DFT results

At the B3LYP-D4/C-PCM level, the intermediate in the aqueous oxidation of the Si-Sb bond of SiF3-SbH2 (a cluster model of antimony-doped silicon) by HO2⁻ (3 further explicit waters, etchant at 1 mol/L, multistep oxidation; at this point: adduct) shows a d(Si–Sb) for the bond to the leaving group of 2.625 Å, a new Si–O bond length of 1.769 Å and an angle between the newly bound group and the leaving group at the reaction center of 86 degrees.